{"formula": "bond-breaking step that turns adsorbed CH3CH(CH3)NCHCH3 into adsorbed CH3CH(CH3)NCCH3 plus hydrogen adatom on Al/Ni-terminated NiAl(110)", "xc": "optB88-vdW//rev-vdW-DF2", "remark": "the same calculation in rev-vdW-DF2 missed its lab check", "barrier height from the adsorbed reactant to the transition state [eV]": 0.72, "transition-state energy relative to the gas-phase reactant [eV]": -0.38}
{"formula": "surface reaction cyclo[CH2CH2CH2CH2CH2](ads) → cyclo[CH2CH2CH2CH2CH](ads) + H(ads) on Mo(321)", "xc": "RPBE//rev-vdW-DF2", "remark": "the reactant is unbound in this method, so this means little", "barrier height from the adsorbed reactant to the transition state [eV]": 0.58}